Calculated properties

## InGa₂O₃N (R3m)
HSE06 hybrid DFT results
E_f: -1.42 eV per atom

## Be₆BCl₃F₁₂ (R3m)
an optimally tuned hybrid results
theoretical band gap: 10.18 eV

## K3AgSn2O6 (P21)
r2SCAN meta-GGA results
cell volume per atom: 17.2 Å³ per atom

## MnCoAl₂ (R3̄m)
r2SCAN meta-GGA results
remark: the magnetic order is undecided
largest site-resolved magnetic moment: 2.63 μ_B
net magnetization: 0.41 T
abs(P(EF)): 47 %
magnetic energy difference ΔE = E_other − EFM (lowest-energy other order): -33 meV per magnetic atom

## K₃ScF₆ (C2/c), no spin
r2SCAN+rVV10 results
theoretical smallest direct band-gap energy Eg,dir: 7.69 eV

## PbCd₄Al₁₂S₂₁ (Fmm2)
r2SCAN meta-GGA results
E_f: -1.11 eV per atom

## Mn4Rh3Te4 (R3m)
r2SCAN meta-GGA results
net magnetic moment μ: 1.58 μB per atom

## Tl₂Al(BO₃)₃ (C2/c)
r2SCAN+rVV10 results
energy separation to the next conduction band at the CBM: 0.99 eV
closest approach in energy of the top valence band to the next lower band around the VBM: 0.00 eV
hole effective mass in the lightest direction: 1.35 m₀
hole effective mass in the heaviest direction: 42.57 m₀
splitting between the spin-up and spin-down valence band maxima: 0.00 eV
splitting between the top two valence bands at the VBM: 0.13 eV

## Sc₄Ta₂C₅ (C2/m)
r2SCAN meta-GGA results
volumetric mass density: 6.85 g/cm^3
energy relative to competing phases: -25 meV/atom
E_coh: 7.16 eV per atom
DOS at EF: 0.30 per eV per atom

## Ge₃Si₃N₈ (P6̄)
HSE06 hybrid DFT results
E_f: -0.63 eV per atom

## CuV2O6 (P-1)
r2SCAN+U results
bulk modulus K: 39 GPa

## YNi₃P₃ (I4/mmm)
DFT (PBEsol) results
volumetric mass density: 5.98 g/cm^3
energy relative to competing phases: 61 meV/atom
DOS at EF: 0.51 per eV per atom

## CdAl₂SiAs₄ (I4̄)
r2SCAN+rVV10 results
E_f: -0.36 eV per atom

## Mg₃Pt₃Au₂B (P6̄2m)
revTPSS results
E_f: -0.55 eV per atom

## K2LaSb3O10 (P23)
r2SCAN meta-GGA results
volumetric mass density: 5.49 g/cm^3
energy relative to competing phases: 33 meV/atom
E_coh: 4.66 eV per atom

## CuGaHfS₃ (Cmcm)
r2SCAN+rVV10 results
net magnetic moment μ: 0.00 μB per atom

## N₂H₈ThW₆S₂₀Br₈Cl₆ (P1̄)
HSE06+D3 results
theoretical band gap: 3.03 eV

## Li₂BeSiSe₄ (Pc), (010) surface
r2SCAN meta-GGA results
VBM depth below vacuum: 6.20 eV

## NaLi3TiTeSe3 (Pnma), (210) surface
r2SCAN+rVV10 results
surface energy γ: 0.38 J/m^2

## Na₁₁Zr₂₄N₃₆ (Cm), (021) surface
r2SCAN meta-GGA results
surface energy γ: 1.59 J/m^2

## Gd₄HfN₅ (R3̄m), isolated O solute atom
r2SCAN meta-GGA results
solution energy of O on the N site: -6.70 eV
N-site substitutional solution enthalpy of O at solute saturation: -0.06 eV
volume change per O atom substituting for N: -1.7 Å^3

## Na₂TaNbTe₄ (P6̄m2)
HSE06 hybrid DFT results
theoretical band gap: 0.75 eV

## Ta₃In₃C₂ (P3̄m1), (0001) surface
r2SCAN meta-GGA results
surface energy γ: 0.62 J/m^2

## Hf₆Ta₂PbSnB₁₄ (P3m1)
r2SCAN meta-GGA results
net magnetic moment μ: 0.00 μB per atom